With DFT (PBE), we obtain for PbTaO3 (No. 227) a shear modulus of 70 GPa and a Young's modulus of 180 GPa.
Calculations on hexagonal YbCu5 with DFT (r2SCAN) yield a shear modulus of 46 GPa and a Young's modulus of 122 GPa.